Computed values

Formula & Symmetry & Case & Functional & Remark & Result \\
\hline
CaHe2ZrF6 & Fm-3m & (110) surface, 12.1 Å film & DFT-r2SCAN & - & valence band maximum below the vacuum level 9.2 eV \\
Ta8Pt & I4/mmm & (100) surface, 14.4 Å film & DFT-r2SCAN & - & mean nearest-neighbor separation 2.793 Å; film thickness (nucleus to nucleus) 12.68 Å; shortest nearest-neighbor distance 2.744 Å \\
ZrSnTe2S2 & - & sheet & DFT (LDA) & doubtful: it includes the strain energy of another functional's geometry & mixing energy relative to isostructural ZrSnTe$_{4}$ and ZrSnS$_{4}$ sheets 41.14 meV atom⁻¹ \\
Ti4RuNi3Si4 & Pm & neutral Ru-on-Ti antisite (site 1 of 4), 24-atom cell, from the pure elements & DFT-PBEsol & - & formation energy 0.9 eV \\
MoW$_{2}$TaAs$_{6}$ & Cm & neutral tungsten-site vacancy (8-fold site), 30-atom cell & DFT (LDA) & - & DOS within ~0.4 eV of E$_{F}$ 0.446 states/eV per atom \\
BiIn$_{2}$Au$_{2}$Sb & P$\bar{4}$m2 & - & DFT (LDA) & - & bulk modulus B$_{0}$ 82 GPa \\
Al$_{3}$Rh$_{2}$Ru & P4/mmm & neutral antisite rhodium on the ruthenium sublattice, 24-atom cell & DFT (LDA) & - & DOS within ~0.4 eV of E$_{F}$ 0.246 states/eV per atom \\
Pt3TeS5 & - & neutral Pt vacancy (next to 5 S and 1 Te) in a sheet, 27-atom cell, from the pure elements & r2SCAN+D3(BJ)-ATM+SOC & doubtful: it includes the strain energy of another functional's geometry & formation energy 2.5 eV \\
Bi$_{4}$Pb$_{8}$IBr$_{3}$ & R$\bar{3}$m & - & PET-MAD-S 1.6 (machine-learned potential) & - & average volume per atom 36 A^3/atom \\
VTi$_{6}$Sb$_{2}$ & P$\bar{6}$2m & neutral antimony-site vacancy, 27-atom cell & DFT-PBEsol & - & DOS within ~0.4 eV of E$_{F}$ 1.120 states/eV per atom \\
Zn$_{2}$MgS$_{2}$Te & Imm2 & - & PET-OMat-S (machine-learned potential) & - & lowest zone-center optical phonon frequency (negative if imaginary) 56.50 cm-1 \\
AuWTa & - & (100) film, about 8 Å thick, with Cu for the outermost Au & DFT-PBEsol & - & vacuum work function 4.2 eV \\